Crystal, Space group, Theory, VRH shear modulus G [GPa], VRH-averaged elastic modulus E [GPa], Elastic stiffness c11 [GPa], Elastic stiffness c12 [GPa], Elastic stiffness c13 [GPa], Elastic stiffness c33 [GPa]
Ag5MgCa, No. 119, PET-OMat-S (machine-learned potential), 17.73, 48.62, 86.00, 62.67, 40.41, 105.2